Computed values

Ti₂CrPt₂CuAl₂ (P-4m2) by r²SCAN → E_f -0.7 eV/atom
CaMg₂In₂ (I4/mmm) by r²SCAN → E_f -0.3 eV/atom
TaMnRuGe (F-43m) by r²SCAN → E_f -0.3 eV/atom
V₆CrAl (Amm2) by r²SCAN → E_f -0.1 eV/atom
Li₂NiGaO₄ (P2/m) by r²SCAN+U → E_f -1.9 eV/atom
Mg₂Pt₃Al (Cmmm) by r²SCAN → E_f -1.0 eV/atom
Mg₁₄ZnBi (P-6m2) by r²SCAN → E_f 0.0 eV/atom
NpHCl₂ (P6₃/mmc) by r²SCAN+rVV10 → E_f -1.9 eV/atom
Ta₃Ga₂N (P4₁32) by r²SCAN → E_f -0.6 eV/atom
Ca2Au3In4Si2 (Cmmm) by r²SCAN → E_f -0.5 eV/atom
Mg₃Ga₁₃ (Amm2) by r²SCAN → E_f 0.0 eV/atom
CrPd₆Pt₂ (P-1) by r²SCAN → E_f -0.1 eV/atom
Mg₃CuIn (C2/m) by r²SCAN → E_f -0.1 eV/atom
LaFe4Zn8 (I4/mmm) by r²SCAN → E_f -0.1 eV/atom
Cs₂LiLuAs₂ (Ibam) by r²SCAN+rVV10 → E_f -1.0 eV/atom
Ca2Ni3Ir (R-3m) by r²SCAN → E_f -0.3 eV/atom
Y5Si2Sb2 (Cmce) by r²SCAN+rVV10 → E_f -1.1 eV/atom
NaPaCl₅ (C2/c) by r²SCAN+rVV10 → E_f -2.2 eV/atom
C₁₁H₅N₃O₄ (P-1) by r²SCAN+rVV10 → E_f 0.0 eV/atom
MgNiIn (P2₁/m) by r²SCAN → E_f -0.1 eV/atom
LaPtSi (I41md) by r²SCAN → E_f -1.2 eV/atom
Zr₂V₂SnSi (P4mm) by r²SCAN → E_f -0.6 eV/atom
SrLaCoO4 (Cmcm) by r²SCAN+U → E_f -2.7 eV/atom
La₂HfIr₄Si₃ (P-4m2) by r²SCAN → E_f -1.1 eV/atom